Calculated properties

Task: estimate the SevenNet-0 (machine-learned potential) result for layered lithium niobite (uniaxially strained by -2.4% along [11-20]).
Answer: energy difference ΔE with respect to the unstrained lattice 3.235 meV atom⁻¹ and uniaxial stress σ (positive in tension) -4.399 GPa

Task: estimate the PET-OMat-S (machine-learned potential) result for Sc₄CoCu₂Ga in No. 166 (+2.4% (10-10) biaxial strain).
Answer: energy difference ΔE with respect to the unstrained lattice 8.776 meV atom⁻¹ and mean in-plane stress (negative in compression) 3.360 GPa

Q: What does r2SCAN+D3(BJ) give for C₄Cl₄S₃ in No. 2 ((001) in-plane biaxial strain of +1.5%, no out-of-plane cell relaxation)?
A: The energy difference ΔE with respect to the unstrained lattice is 0.681 meV atom⁻¹ and the mean in-plane stress (negative in compression) is 0.334 GPa.

Q: What does PET-OMat-S (machine-learned potential) give for IrPt₄Ag₃ in No. 156 ((0001) in-plane biaxial strain of +1.5%, no out-of-plane cell relaxation)?
A: The energy difference ΔE with respect to the unstrained lattice is 8.975 meV atom⁻¹ and the mean in-plane stress (negative in compression) is 5.570 GPa.